Calculated properties

- OH-terminated amorphous HfO2 (6.7 OH nm⁻²), (cyclopentadienyl)tris(dimethylamido)hafnium adsorbed on a full inhibitor layer of 1,2,4-triazole (bound by triazole + OH* → C2H2N3* + H2O; 4.2 per nm²), less one molecule per cell,, simulation cell cross-section 1.19 nm²: optB88-vdW//r2SCAN+rVV10 (remark: not checked against measurements; one patch of a glass that a learned potential made) adsorption energy of the intact molecule, negative when bound -1.22 eV
- model native oxide of Mo: a-MoO3, 4.1 OH nm⁻², reaction [C5H4N]H* + Ru(EtCp)2 → [C5H4N]Ru(EtCp)* + EtCpH (Ru(EtCp)2 = bis(ethylcyclopentadienyl)ruthenium) at a full inhibitor layer of pyridine (bound by pyridine → C5H4N* + H*; 2.0 per nm²), less one molecule per cell,, cell footprint 1.46 nm², gas pressure set to 10 Pa: transition-state theory on optB88-vdW//r2SCAN+rVV10 (remark: not checked against measurements; a structure isn't fully relaxed; from a constrained structure, not a true saddle; one patch of a glass that a learned potential made; with estimated vibrations) log10 of the forward rate constant from the adsorbed state (s⁻¹) at 250 °C -15.8